rhombohedral Ba$_{8}$PdAu$_{3}$ (space group #166) by r2SCAN+rVV10 -> density of states at the Fermi energy 0.81 per eV per atom
monoclinic La$_{3}$Zn$_{2}$Ga$_{4}$ (space group #12) by r2SCAN -> single-crystal elastic constant C11 105 GPa, single-crystal elastic constant C12 53.9 GPa, single-crystal elastic constant C13 25.8 GPa, single-crystal elastic constant C22 122 GPa, single-crystal elastic constant C23 48.5 GPa, single-crystal elastic constant C33 124 GPa